r2SCAN+rVV10 run on Sr2GeBr6 (P2_1/c, #14) finished: EFG tensor eigenvalue Vzz for Sr = -3.21 ×10²¹ V/m², strontium electric field gradient (EFG) asymmetry parameter = 0.38, size of the Sr NMR quadrupolar coupling CQ = 23.7 MHz, Sr NQR frequency ν_NQR (highest line) = 3.90 MHz, EFG tensor eigenvalue Vzz for Ge = 1.95 ×10²¹ V/m², germanium electric field gradient (EFG) asymmetry parameter = 0.90
r²SCAN run on BaAgB3S6 (Cc, #9) finished: EFG tensor eigenvalue Vzz for Ag = 5.03 ×10²¹ V/m², silver electric field gradient (EFG) asymmetry parameter = 0.75, EFG tensor eigenvalue Vzz for Ba = -3.97 ×10²¹ V/m², barium electric field gradient (EFG) asymmetry parameter = 0.91, size of the Ba NMR quadrupolar coupling CQ = 22.7 MHz, Ba NQR frequency ν_NQR (highest line) = 12.8 MHz
r²SCAN run on ZnMn2Se4 (Fd-3m) finished: EFG tensor eigenvalue Vzz for Zn = 0.00 ×10²¹ V/m², EFG tensor eigenvalue Vzz for Mn = 0.09 ×10²¹ V/m², manganese electric field gradient (EFG) asymmetry parameter = 0.00, size of the Mn NMR quadrupolar coupling CQ = 0.679 MHz, Mn NQR frequency ν_NQR (highest line) = 0.204 MHz, EFG tensor eigenvalue Vzz for Se = 3.50 ×10²¹ V/m²
r²SCAN run on ZrPt2Zn2 (P21/m) finished: EFG tensor eigenvalue Vzz for Zr = 3.04 ×10²¹ V/m², zirconium electric field gradient (EFG) asymmetry parameter = 0.24, size of the Zr NMR quadrupolar coupling CQ = 12.9 MHz, Zr NQR frequency ν_NQR (highest line) = 3.84 MHz